{"compound": "gaseous Ni(vtms)(CO)2⁻", "system": "doublet, anion of: dicarbonyl(vinyltrimethylsilane)nickel", "method": "ωB97X-D3(BJ)", "lowest Hirshfeld spin population on one carbonyl ligand": 0.30, "highest Hirshfeld spin population on one carbonyl ligand": 0.34}
{"compound": "the gas-phase dissociative electron attachment e⁻ + Co(O)H → CoO⁻ + H", "method": "r2SCAN-D4//ωB97X-D3(BJ)", "remark": "not checked against measurements; a ground state's spin is unsure", "thermochemical threshold energy at 0 K [eV]": 0.96}
{"compound": "a-InGaZnO4 cooled at a rate of 3 × 10¹² K/s", "system": "O atom (bonded to 1 Ga and 3 Zn; 3.00 Å from the defect) at an O vacancy (charge +2; the missing O was bonded to 2 Ga and 1 Zn; nearest metals Ga at 1.9 Å, Ga at 2.0 Å, Zn at 2.7 Å, Zn at 2.8 Å and Zn at 3.2 Å)", "method": "r²SCAN", "remark": "not checked against measurements; a learned potential made the glass; without the cell's charged background, about 0.2 eV higher per unit of positive charge; with the core hole its sign may differ", "initial-state O 1s binding-energy shift (relative to its element's mean in the defect-free film) [eV]": 0.27, "initial-state O 1s binding-energy shift (relative to the same atom without the defect) [eV]": -0.03}
{"compound": "amorphous indium gallium zinc oxide with an atomic ratio of In:Ga:Zn = 2:1:1", "system": "O atom (bonded to 1 In and 2 Ga at 1.89 to 2.17 Å), quenched, defect-free, sample ID 5", "method": "HSE06 on r2SCAN geometries", "remark": "such values missed their lab check; a learned potential made the glass", "quadrupole coupling C_Q of ¹⁷O [MHz]": 5.93}
{"compound": "the reaction Mo(C6H6)* + O* → Mo* + cyclo[CH(O)CHCHCHCHCH]* on Mo(321)", "method": "r2SCAN+rVV10//rev-vdW-DF2", "remark": "the same calculation in rev-vdW-DF2 missed its lab check; the barrier may be far too high, as the path may not begin at the reactant's lowest pose; only an estimate, as no saddle converged", "activation barrier from the separately adsorbed reactants [eV]": 2.79}
{"compound": "dissociative attachment process e + SiF3Cl → Cl⁻ + SiF3 in the gas phase", "method": "CCSD(T)//ωB97X-D3(BJ)", "remark": "not checked against measurements", "thermochemical threshold energy at 0 K [eV]": 1.53}
{"compound": "hydroxylated monoclinic HfO2(001) surface (7.6 bridging OH/nm²)", "system": "Mo atom (in ClMoO2; bonded to 2 O and Cl, and to 3 O of the surface) of the adsorbed product of the step O-H* + MoO2Cl2 → O-MoO2Cl* + HCl, surface concentration Γ = 0.95 nm⁻²", "method": "PBEsol ΔSCF on r2SCAN+rVV10 geometries", "remark": "its lab check passed, but had no case like this; its calibration, in a metal, may not carry over; the product may have lower forms; less sure, as electrons probably drifted into a level that the hole pulls down; functionals disagree widely; less sure for a transition metal in a compound", "core-level Mo 3d5/2 binding energy (from the vacuum level of the adsorbate-free surface, calibrated to one measured line) [eV]": 237.02}
{"compound": "RuAl(001)/BaTiO3(001)/RuAl(001) capacitor (P4mm film, Ru-terminated electrodes) under short-circuit boundary conditions", "system": "16 cation planes thick, ending in TiO2 below and BaO above, CsCl-type RuAl strained to fit the film, abrupt single-domain model", "method": "PBEsol on r2SCAN+rVV10 geometries", "remark": "not checked against measurements; the electrode is strained by up to 5.9%", "energy difference between the polarities (polarized up minus down) [J/m²]": 0.20}
{"compound": "amorphous Al2O3 with 7.2 OH groups/nm²", "system": "surface O atom (bonded to 2 H and Al; donating an H bond to O; level with the adsorbate-free surface's top heavy atom) beside reacted CF3COOH (split into C2F3O2 (on Al) and H (on O)), surface concentration Γ = 0.90 nm⁻²", "method": "r2SCAN on r2SCAN+rVV10 geometries", "remark": "one small patch, and a learned potential made the glass; the surface is metastable, as it has a lower form; other products may be lower", "Bader charge of O (ground state) [e]": -1.38, "Bader charge of O (with the core hole, counting its charge) [e]": -0.99}
{"compound": "adlayer of RuCp on Ru(0001)", "system": "surface cell area 1.02 nm²", "method": "rev-vdW-DF2", "work function (3.9 per nm²) [eV]": 3.62, "mean Bader charge per adsorbate (3.9 per nm²) [e]": -0.01}
{"compound": "amorphous SiO2 with 4.1 OH/nm²", "system": "reaction [C2H2N3]* + Hf(NMe2)4 → NMe2* + [C2H2N3]Hf(NMe2)3 (Hf(NMe2)4 = tetrakis(dimethylamido)hafnium) at a full inhibitor layer of 1,2,4-triazole (bound by triazole + OH* → C2H2N3* + H2O; 3.4 per nm²), less one molecule per cell,, 1.45 nm² supercell", "method": "ωB97M-V//r2SCAN+rVV10", "remark": "not checked against measurements; one patch of a glass that a learned potential made; the slab has a lower form", "transition-state energy (relative to the separated reactants) [eV]": -1.00, "activation barrier (from the adsorbed state) [eV]": 0.30, "reaction energy (from the separated reactants to the adsorbed products) [eV]": -2.23, "reaction energy (from the separated reactants to the separated products) [eV]": -0.80}
{"compound": "silicon", "system": "Pt–Na complex (Pt(Si)–Na(i)), spin state with total moment 1 μB for defect charge +2 and 0 μB for defect charge +1", "method": "HISS", "remark": "the spin is unsure; the pair isn't bound at some charges; such values missed their lab check", "relaxation energy (charge +2, from the geometry of charge +1) [eV]": 0.17, "Huang Rhys factor (charge +2, from the geometry of charge +1)": 12, "effective phonon energy (charge +2, along the +2/+1 configuration coordinate) [meV]": 14, "relaxation energy (charge +1, from the geometry of charge +2) [eV]": 0.17, "Huang Rhys factor (charge +1, from the geometry of charge +2)": 9.5, "effective phonon energy (charge +1, along the +2/+1 configuration coordinate) [meV]": 18}
{"compound": "bixbyite indium oxide", "system": "S substitutional on O (S(O)), charge 0, atom: In with 5 O at 2.10 to 2.29 Å and 1 S at 2.49 Å, 2.5 Å from the defect", "method": "r2SCAN ΔSCF", "remark": "such values missed their lab check, which had only other elements", "core-level In 3d binding-energy shift (relative to the same site in the perfect crystal) [eV]": 0.11, "core-level In 3d binding-energy shift (relative to the mean over In's sites in the perfect crystal) [eV]": 0.12, "initial-state part of the In 3d shift (relative to the same site in the perfect crystal) [eV]": 0.25, "final-state (screening) part of the In 3d shift (relative to the same site in the perfect crystal) [eV]": -0.14}
{"compound": "O_Te point defect in suspended monolayer 2H-MoTe2", "method": "r2SCAN+rVV10", "remark": "a lower bound, as the guest's own compounds aren't counted; not checked against measurements", "formation energy when neutral (Mo-rich, with O from O2 gas) [eV]": -2.18, "formation energy when neutral (Te-rich, with O from O2 gas) [eV]": -1.85}
{"compound": "amorphous indium gallium zinc oxide with an atomic ratio of In:Ga:Zn = 5:1:3", "system": "In atom (bonded to 6 O at 2.12 to 2.38 Å), quenched, defect-free, sample ID 1", "method": "r²SCAN", "remark": "such values missed their lab check, which had only other elements; a learned potential made the glass; the sign means little, as η is near 1", "quadrupole coupling C_Q of ¹¹⁵In [MHz]": 150, "field-gradient asymmetry η": 0.94}
{"compound": "a shorted capacitor of tetragonal (P4mm) PbTiO3 (001) between Pt(001) electrodes", "system": "17 cation planes thick, ending in TiO2, at -3% biaxial strain, fcc Pt strained to fit the film, abrupt single-domain model", "method": "TASK on r2SCAN+rVV10 geometries", "remark": "the same calculation in HSE06 missed its lab check", "electron barrier (interface that the polarization points away from) [eV]": 1.69, "electron barrier (interface that the polarization points toward) [eV]": 1.81, "hole barrier (interface that the polarization points away from) [eV]": 0.94, "hole barrier (interface that the polarization points toward) [eV]": 0.82}
{"compound": "gas-phase reaction BF3 + H2S → BF2(SH) + HF", "method": "ωB97M-V//PBE0-D3(BJ)", "remark": "not checked against measurements", "reaction enthalpy at 298 K [kJ/mol]": 80.4, "Gibbs energy of reaction at 298 K and 1 bar [kJ/mol]": 80, "Gibbs energy of reaction at 500 K and 1 bar [kJ/mol]": 79, "Gibbs energy of reaction at 700 K and 1 bar [kJ/mol]": 78}
{"compound": "gaseous OsH2", "system": "name: osmium dihydride", "method": "PBE0-D3(BJ)//ωB97X-D3(BJ)", "remark": "the singlet is spin-contaminated, so the true gap is probably about twice this", "electronic energy of the singlet relative to the triplet [eV]": 0.36}
{"compound": "gas-phase dissociative ionization e⁻ + Ir(iPr-amd) → Ir⁺ + iPr-amd + 2 e⁻", "system": "iPr-amd: N,N'-diisopropylacetamidinato", "method": "B2GP-PLYP-D3(BJ)//ωB97X-D3(BJ)", "remark": "not checked against measurements; a ground state's spin is unsure", "thermochemical threshold energy at 0 K [eV]": 12.30}
{"compound": "gaseous c-C3H6⁺", "system": "doublet, cation of: cyclopropane", "method": "ωB97X-D3(BJ)", "zero-point energy [eV]": 2.133}
{"compound": "gas-phase dissociative ionization e⁻ + HfCp(NH2) → Hf(NH2) + Cp⁺ + 2 e⁻", "method": "ωB97M-V//ωB97X-D3(BJ)", "remark": "not checked against measurements; spin-contaminated", "thermochemical threshold energy at 0 K [eV]": 12.64}
{"compound": "aqueous conversion of [MoO2(O2)(H2O)2] (roughly trigonal prismatic, singlet, ligand bound by 2 O) to [MoO(O2)(OH)2(H2O)2] (pentagonal bipyramidal, singlet, ligand bound by 2 O)", "system": "balanced by liquid water; ligand, in any protonation state: peroxide", "method": "PBE0-D3(BJ)/SMD//B3LYP-D4 with no outer waters", "remark": "not checked against measurements", "standard Gibbs energy change at 25 °C [kJ/mol]": 19.8}
{"compound": "amorphous Ga2O3 (a-Ga2O3)", "system": "Ga atom (neighbours O at 1.91, 1.92, 1.94, 2.04 and 2.10 Å; nearest metal Ga at 2.98 Å; 4.47 Å from the defect) at an O vacancy (charge +1; the missing O was bonded to 3 Ga; nearest metals Ga at 1.7 Å, Ga at 2.0 Å, Ga at 2.8 Å, Ga at 3.1 Å and Ga at 3.4 Å)", "method": "r²SCAN", "remark": "a learned potential made the glass; it may ionize in a larger cell; this form is never the stable one in HSE06", "net s spin on the atom (in its PAW sphere) [electrons]": 0.025, "net p spin on the atom (in its PAW sphere) [electrons]": 0.014, "net d spin on the atom (in its PAW sphere) [electrons]": 0.001}
{"compound": "free-standing (111) slab of polar orthorhombic (Pca21) ZrO2 with 5 cation layers", "system": "P ∥ c, 3 H2O(ads) per face and 1 H⁺ transferred (+ face → − face) per 46 Å² cell", "method": "r2SCAN+rVV10", "remark": "the same calculation in HSE06 missed its lab check; sensitive to the arrangement of H; the k-mesh can miss a band edge", "ionisation energy (from the bulk band edge, polarization's positive face) [eV]": 5.82, "ionisation energy (from the bulk band edge, polarization's negative face) [eV]": 6.24}